With DFT-PBEsol, we obtain for the (010) face of TiNi [Pnma] (film thickness 8.1 Å) a density of electronic states g(E) within roughly 0.2 eV on either side of the Fermi level of 1.157 states/eV per atom.
Calculations on Ni8Ti3Zr [Immm] with DFT-r2SCAN yield a density of 7.678 g cm⁻³, an avg. NN distance rNN of 2.499 Å, an a of 4.374 Å, a unit-cell parameter b of 7.940 Å, a c lattice constant of 8.772 Å and an average distance d_avg from Ti to the 10 nearest atoms of 2.561 Å.